{"formula": "Pb5CdSe6 (010)", "sg": "C2/m", "case": "12.8 Å slab", "xc": "BLYP", "E_vac − E_CBM [eV]": 3.32}
{"formula": "Ga2AlB2P5 (010)", "sg": "Cm", "case": "3.5 Å slab", "xc": "HISS", "E_vac − E_CBM [eV]": 3.69}
{"formula": "FrAuI2Cl (100)", "sg": "I4/mmm", "case": "8.1 Å slab", "xc": "HSE", "E_vac − E_CBM [eV]": 4.54}
{"formula": "BeAg2SnS4 (100)", "sg": "I-42m", "case": "5.2 Å slab", "xc": "GGA-PBEsol", "E_vac − E_CBM [eV]": 4.67}
{"formula": "Pb4CdS3Se2", "sg": "I4mm", "case": "(100) surface, 8.4 Å film", "xc": "r²SCAN", "E_vac − E_CBM [eV]": 3.36}
{"formula": "MgLu2TiO6 (11-20)", "sg": "R-3", "case": "10.9 Å slab", "xc": "r²SCAN", "E_vac − E_CBM [eV]": 2.69}
{"formula": "InGaZnO4", "sg": "R3m", "case": "(11-20) surface, 5.0 Å film", "xc": "HSE06+D3(BJ)", "E_vac − E_CBM [eV]": 4.19}
{"formula": "BaCaC2O6", "sg": "P21/m", "case": "(010) surface, 7.8 Å film", "xc": "BEEF-vdW", "E_vac − E_CBM [eV]": 2.30}